Formula; Functional; Remark; Reaction energy (each species adsorbed separately) [eV]
the reaction cyclo[CH(SiI)CHCHCHCH]* → (Cp)* + SiI* on Si-terminated C54-TiSi2(111); r2SCAN+rVV10//rev-vdW-DF2; "not checked against measurements; the surface itself rearranges"; -0.15
the reaction MoO(H2O)(NH)* → MoO(NH)* + H2O* on Mo/N-terminated β-Mo2N(001); rev-vdW-DF2; this method puts whole depositions too far uphill; -0.05